Task: estimate the PBEsol result for a neutral Nb interstitial in TaNbO5 (Pm) (under +1% of biaxial strain in the (001) plane (on the ordered crystal's own axes), 28-atom cell) (remark: doubtful).
Answer: net spin moment of the cell 0.265 μB and largest spin moment on one atom 0.070 μB

Task: estimate the MACE-MPA-0 (machine-learned potential) result for CrTiHfN3 (Imm2).
Answer: energy of formation -1.32 eV/atom

Q: What does r²SCAN give for a substitutional C impurity at the N site (CN) (next to 2 In and 4 Sc) in ordered Sc0.75In0.25N (#65) (on 1 of 16 sublattice sites) (remark: doubtful: it includes the strain energy of another functional's geometry)?
A: The substitution energy is 3.87 eV.

Task: estimate the vdW-DF-cx result for a neutral Zn vacancy (site 1 of 4) in CdZn4S5 (Cm) (30-atom cell) (remark: doubtful: the moment doesn't fit the electron count, so bands are partly filled on this k-mesh).
Answer: net spin moment of the cell 0.814 μB and largest spin moment on one atom 0.133 μB